First-principles data

With r²SCAN, we obtain for Sc<sub>3</sub>As<sub>2</sub>Se (space group Immm) a V/N of 20.5 Å3/atom.